First-principles data

Calculations on a (001) slab of monoclinic HfWS4 (P21) (11.7 Å thick film) with r²SCAN yield a vacuum work function of 4.80 eV.
Calculations on a (101) slab of tetragonal RuPt5 (P4/mmm) (8.0 Å thick film) with GGA-PBEsol yield a surface formation energy of 2.35 J m⁻².